compound & symmetry & case & functional & remark & result & measured \\
\hline
Ca2PbBiO6 & R3 & - & MACE-MPA-0 (machine-learned potential) & without LO-TO splitting & highest optical phonon frequency at Γ 420 cm⁻¹ & - \\
FeNi$_{7}$ & P$\bar{6}$m2 & - & HISS & - & density of electronic states g(E) within roughly 0.2 eV on either side of the Fermi level 0.236 states/eV per atom; electron spin polarization in an energy window around E$_{F}$ -0.43 %; largest on-site spin moment 3.454 Bohr magnetons & - \\
NaLi2InF6 & R3 & - & hybrid DFT (HSE06) & - & mean atomic volume 12 A^3/atom & - \\
CuLi$_{7}$ & Fm$\bar{3}$m & - & BEEF-vdW & - & density of electronic states g(E) within roughly 0.2 eV on either side of the Fermi level 0.438 states/eV per atom & - \\
AlHf$_{2}$NbO$_{8}$ & I$\bar{4}$m2 & -2.4% biaxial strain parallel to (001), zero out-of-plane strain & DD-RSH-CAM & - & strong-absorption onset (α = 10 μm⁻¹) 6.737 eV; R(589 nm) 10.40 %; refractive index n (λ = 589 nm) 1.952; imaginary part of the refractive index at 589 nm 0.000; refractive index n (λ = 193 nm) 2.388; imaginary part of the refractive index at 193 nm 0.087 & - \\
C5H5NTe3 & P-1 & - & HSE06+D3(BJ) & doubtful: it includes the strain energy of another functional's geometry & enthalpy of formation 0.3 eV atom⁻¹ & - \\
NiPd$_{2}$Sn$_{4}$ & Cm & -4.5% equibiaxial strain in (010) & DFT (r2SCAN) & - & cell parameter a 12.07 Å; lattice parameter b 4.387 Å; cell parameter along the c axis 5.167 Å; density 9.363 g/cm³; average nearest-neighbour interatomic distance 2.627 Å; minimum distance from Ni to its nearest neighbors 2.618 Å & - \\
rock-salt VC & Fm-3m & - & PBEsol+DMFT & - & largest long-lived d-shell local moment in the paramagnetic state 0.098 Bohr magnetons; maximum instantaneous local moment of a d shell 1.722 Bohr magnetons; ratio of the quasiparticle effective mass to the band mass 1.177 & - \\
B$_{2}$PbSnTi$_{4}$ & P2/m & - & DFT (r2SCAN) & - & enthalpy of formation -0.5 eV atom⁻¹ & - \\
SSeTi & P$\bar{4}$m2 & - & DFT (r2SCAN) & - & density of electronic states g(E) within roughly 0.4 eV on either side of the Fermi level 0.201 states/eV per atom & - \\
Ag$_{4}$AuSc$_{5}$ & P4/mmm & - & DFT (PBEsol) & without LO-TO splitting & highest optical phonon frequency at Γ 235 cm⁻¹ & - \\
gallium antimonide (GaSb) & - & at the lattice parameters of InSb & PET-OMat-S (machine-learned potential) & - & polycrystalline shear modulus in the Voigt-Reuss-Hill approximation 21.11 GPa; Young's modulus E in the Hill approximation 43.93 GPa; C$_{11}$ 38.37 GPa; C$_{12}$ 4.73 GPa; C$_{44}$ 24.57 GPa; VRH Poisson's ratio 0.041 & unstrained GaSb (phase not stated): shear modulus 34.2 GPa (isotropic average); unstrained GaSb (sphalerite, F-43m): Poisson's ratio 0.3; unstrained GaSb (zincblende, F-43m): Young's modulus 88 GPa (isotropic polycrystal average) \\
Ag$_{2}$Au$_{7}$In$_{2}$ & Immm & - & SCAN+rVV10 & - & density of electronic states g(E) within roughly 0.4 eV on either side of the Fermi level 0.298 states/eV per atom & - \\
MgCd3SeTe3 & P3m1 & -3.6% biaxial strain in the (0001) plane & LDA (VWN) & - & calculated direct gap E$_{g}$,dir 0.257 eV & - \\
CuNa$_{5}$O$_{2}$Te & P4/mmm & [100]–[001] shear strain: +3.6% & DD-r²SCANH & - & calculated E$_{gap}$ 3.7 eV & - \\
CuHfRu$_{2}$ & P4/mmm & - & DFT-LDA & - & mean atomic volume 14 A^3/atom & - \\